## Mo3Mn5 (space group P4/mmm)
PET-OMat-S (machine-learned potential) results
incompressibility: 167 GPa

## Zr₂HfS₆ (space group No. 162)
MACE-MPA-0+D3(BJ) (machine-learned potential) results
incompressibility: 49 GPa

## GaNb₂ (space group No. 139)
PET-MAD-S 1.6 (machine-learned potential) results
incompressibility: 146 GPa

## Mn₄YLaSi₄ (space group No. 65)
PET-OMat-S (machine-learned potential) results
incompressibility: 118 GPa

## CdS (cadmium monosulfide) (space group No. 166)
r²SCAN+D3(BJ) results
incompressibility: 34 GPa
observed: CdS (P63mc): bulk modulus = 64.3 GPa

## CoFeSi (space group No. 194)
PET-OMat-S (machine-learned potential) results
incompressibility: 177 GPa

## CoRu₃ (space group No. 44)
GGA-PBEsol results
incompressibility: 320 GPa

## Ti₃Ta₄ (space group No. 191)
GGA-PBEsol results
remark: doubtful: the cell is unstable against strain in DFT
incompressibility: 161 GPa

## Pd₂Si (dipalladium silicide) (space group No. 225)
DFT-LDA results
incompressibility: 196 GPa

## Au₅Mn (space group No. 38)
PET-OMat-S (machine-learned potential) results
remark: not the ground state
incompressibility: 122 GPa

## AuAgCs₂Se₂ (space group No. 187)
PET-MAD-S 1.6 (machine-learned potential) results
incompressibility: 31 GPa

## Sc2Ag2Cu2InGa (space group P-4m2)
HSE results
incompressibility: 97 GPa